DFT results

[HSEsol] KY2BiO6 (R3), at 8 GPa: calculated smallest direct gap = 3.383 eV